crystal; symmetry; system; theory; remark; result
β-Si3N4(0001) with 6.0 NH2 and 6.0 NH per nm²; -; "reaction N-InMe2* + NH3 → N-InMe(NH2)* + CH4 (co-reactant's ligand exchange; following N-H* + InMe3 → N-InMe2* + CH4; the grafted In is bonded to one N and two NH2 of the surface), 1.50 nm² cell"; r2SCAN+rVV10; -; "ZPE correction to the activation barrier, relative to the adsorbed state -0.15 eV; zero-point energy correction to the transition-state energy relative to the separated reactants -0.07 eV; zero-point correction to E_ads before reaction 0.08 eV; zero-point correction to ΔE_rxn, from the separated reactants to the separated products 0.00 eV"
gas-phase HCOOH fragmenting into HOCO and atomic hydrogen; -; parent molecule: formic acid; ωB97M-V//ωB97X-D3(BJ); not checked against measurements; bond dissociation energy D_0 4.25 eV
bare Mo(110) surface; -; Si atom (bonded to O and 3 C) of intact adsorbed SiMe3(OMe), coverage 0.89 per nm²; RPBE ΔSCF on r2SCAN+rVV10 geometries; "its lab check passed, but had no case like this; the hole is probably overscreened in this small cell"; Si 2p3/2 BE (vs. E_F, one-point calibration to experiment) 101.70 eV
a 4-layer stack of WS2 in AbA BcB CaC BcB stacking; -; sites lettered from the bottom, anions in capitals; rev-vdW-DF2; not checked against measurements; "valence band edge referenced to the upper vacuum level -5.355 eV; E_CBM w.r.t. the vacuum above the top surface -4.236 eV"
Ti(OMe)4 adsorbed on bare Cu(111); -; coverage 1.14 per nm², intact; rev-vdW-DF2; -; shortest O(adsorbate)-Cu(surface) bond length 2.18 Å
gaseous RuCl2Br; -; name: bromodichlororuthenium; binary-encounter-Bethe (BEB) theory on Hartree-Fock orbitals with an ωB97M-V threshold; "not checked against measurements; Hartree-Fock's electronic state may differ from DFT's"; "total ionization cross section at an incident electron energy of 10 eV 0.0196 Å²; total ionization cross section at an incident electron energy of 12 eV 0.245 Å²; total ionization cross section at an incident electron energy of 15 eV 1.78 Å²; total ionization cross section at an incident electron energy of 20 eV 5.16 Å²; total ionization cross section at an incident electron energy of 30 eV 9.58 Å²; total ionization cross section at an incident electron energy of 50 eV 13.1 Å²"
wurtzite GaN co-doped with Zn (25% of cation sites) and Ti (25% of cation sites); -; stress-free, one quasi-random Ga24Zn12Ti12N48 cell, uniform polarization reversal through the layered hexagonal structure; HSE06 on r2SCAN+rVV10 geometries; -; theoretical band gap (at the transition state) 1.89 eV
hexafluorobutadiene adsorbed on hydroxylated monoclinic HfO2(-111), with 2.3 terminal OH, 2.3 bridging OH and 2.3 H2O per nm²; -; coverage 0.76 per nm², intact; r2SCAN+rVV10; at best metastable, as a reacted form is lower in r2SCAN+rVV10; "net Bader charge of the adsorbate -0.04 e; shift in the local vacuum level above the surface upon adsorption -0.25 eV"
rhombohedral Bi2Te3; R-3m; C on Bi's site; DD-RSH-CAM; this method missed its lab check; "most positive stable charge state 0.00 e; lower end of the stable charge-state range -1 e"
OH⁻ attack on a Si(OH)₃-SnH₃ cluster representing SiGeSn with Si–Sn bond rupture in aqueous medium; -; 3 further explicit waters, etchant at 1 mol/L, associative path; ωB97M-V/C-PCM//B3LYP-D4; this method missed its lab check; "Gibbs energy of activation at 25 °C taken as the largest increase from the reactants or any preceding minimum 50.5 kJ mol⁻¹; log10 of the Eyring rate constant per bond (s⁻¹) at 25 °C and 1 M etchant 4.0"
reaction NiCp(NO)* → Ni(Cp)* + NO* on Al/Ni-terminated NiAl(110); -; -; RPBE//rev-vdW-DF2; -; "activation energy (E_a) relative to the adsorbed reactant state 0.66 eV; TS energy vs. gas-phase reactant 0.08 eV"
three-coordinated Si defect (2 × N, 1 × O neighbors) near the interface of Si(001) with Si₄O₅N₂; -; 1.9 Å into the amorphous Si4O5N2 from interface 1, total charge 0, reaction: Si• + H2O → Si-OH + H; DFT (r2SCAN); "one path at one site in one model; an end point may not be fully relaxed; more than one step, with one saddle converged; the path dips below its start; not checked against measurements"; activation energy of the forward reaction 0.55 eV
CH₂(ads) → CH(ads) + H(ads) on the Rh(211) surface; -; -; optB88-vdW//rev-vdW-DF2; not checked against measurements; Δ_rE for separately adsorbed species -0.40 eV
HfO₂ (amorphous) on MoS₂ (monolayer); -; "O vacancy (charge +2; 2.1 Å into the amorphous HfO2 from the interface; nearest its centre are O at 1.7 Å, Hf at 2.3 Å and O at 2.3 Å) in a stack"; PBEsol on HSE06+D3(BJ) geometries; "atoms' shifts narrowly missed their lab check; one small model of the interface"; "defect-induced initial-state O 1s core-level shift for one atom 2.8 Å from the defect center 0.17 eV; average initial-state O 1s BE shift due to the defect for the 2 atoms in the lower-valued of 2 groups 3.0 Å from its center 0.43 eV; defect-induced O 1s BE shift without final-state effects (one atom 3.0 Å from the defect center, higher signed value of the 2 site types there) 0.59 eV; defect-induced initial-state O 1s core-level shift for one atom 3.4 Å from the defect center 0.27 eV; defect-induced initial-state Hf 4f core-level shift for one atom 3.7 Å from the defect center 0.51 eV; defect-induced initial-state S 2p core-level shift for one atom 3.7 Å from the defect center 0.17 eV"
polar orthorhombic (Pca21) ZrO₂ with Lu on 6.25% of the cation sites and Nb on 6.25% of the cation sites; -; stress-free, one quasi-random Zr28Lu2Nb2O64 cell, single domain, axis 1 the long one and 3 along the polarization as counted from fluorite; DFT (PBEsol); not checked against measurements; "piezoelectric modulus d33 -2.4 pm/V; piezoelectric modulus d31 -3.0 pm/V; piezoelectric modulus d32 -3.0 pm/V; piezoelectric modulus d15 -3.3 pm/V; piezoelectric modulus d24 10.3 pm/V; substrate-clamped piezoelectric response d33,f along c -4.36 pm/V"
Ru(CH2CHCHCH2)(PhEt) adsorbed on Ru(0001) precovered with 7.5 NH per nm²; -; 1.59 nm² cell, PhEt: ethylbenzene; optB88-vdW//rev-vdW-DF2; the same calculation in rev-vdW-DF2 missed its lab check on clean surfaces; "adsorption energy, with more negative values meaning stronger binding -1.04 eV; coverage-induced change in adsorption energy from the clean surface (positive if weaker) 2.22 eV"
amorphous form of InGaZnO₄; -; "O atom (bonded to 3 In and 1 Zn; 3.43 Å from the defect) at an O vacancy holding two H (charge +2; as one H on metal and a hydroxyl; the missing O was bonded to 1 In and 2 Ga; nearest metals Ga at 1.9 Å, Ga at 2.1 Å, In at 2.3 Å, Zn at 2.9 Å and Zn at 3.1 Å)"; HSE06 on r2SCAN geometries; "such values missed their lab check; a learned potential made the glass; includes a lasting rearrangement of the glass"; C_Q(¹⁷O) -2.78 MHz
the gas-phase dissociation GaCl2(Me-amd)⁺ → GaCl(Me-amd)⁺ + Cl; -; Me-amd: N,N'-dimethylacetamidinato; ωB97M-V//ωB97X-D3(BJ); not checked against measurements; dissociation energy at 0 K 2.32 eV
zinc-blende indium arsenide; F4̄3m; tin replacing arsenic, charge -1, no free-carrier scattering, 1e20 defects/cm³; PBEsol (partly with r2SCAN force constants) + T-matrix and Boltzmann transport; "the same calculation in r2SCAN missed its lab check on dopants that give free carriers; the defect's scattering is probably a little low; the host's gap nearly or wholly closes in this functional"; "lattice thermal conductivity at 300 K with a boundary scattering length of 20 nm 2.65 W/(m K); lattice thermal conductivity at 300 K with a boundary scattering length of 100 nm 5.13 W/(m K); lattice thermal conductivity at 300 K with a boundary scattering length of 1000 nm 9.55 W/(m K)"
solid HfF₄; C2/c; etch reaction HfF4(s) + PEt3(g) → HfF4(PEt3)(g); RPBE//r2SCAN+rVV10; only r2SCAN+rVV10 has a lab check's verdict; ΔE_rxn per atom removed (overall reaction) -0.08 eV
Al(CH₂CHCH₂)(CH₃)₂(a) → Al(CH₂CHCH₂)(CH₃)(a) + CH₃(a), CoAl(110), Al/Co termination; -; -; optB88-vdW//rev-vdW-DF2; "this method puts whole depositions too far uphill; a bond is so stretched that an adsorbate may be little more than its pieces"; Δ_rE for separately adsorbed species -0.32 eV
Cu(111)/NiAl(110) interface (fcc/CsCl structure); -; listed from the bottom up, matched at 16:8 surface cells, strained by up to 2.6%, each crystal's close-packed rows turned from the last one's by 10°; DFT (r2SCAN); an idealized interface; "net charge per unit area of the bottom Cu from Bader analysis -3.0 e/nm²; upper-NiAl net Bader charge per unit area 3.0 e/nm²"
gas-phase dissociative electron attachment e⁻ + MoCp(allyl) → MoCp + allyl⁻; -; -; PBE0-D3(BJ)//ωB97X-D3(BJ); "not checked against measurements; a ground state's spin is unsure"; reaction threshold energy from thermochemistry at 0 K 3.21 eV
tetragonal BaTiO₃ with Na replacing Ba at the 180° domain wall on (100); -; with a and b clamped to SrTiO3, charge -1, defect at (0, 0, 0) of the non-polar parent's cell, one defect per 65 Å² of wall, wall moving held flat; HSE06 on r2SCAN+rVV10 geometries; "not checked against measurements; may not be converged with the cell's length"; pristine-wall migration barrier for the same area of wall 0.413 eV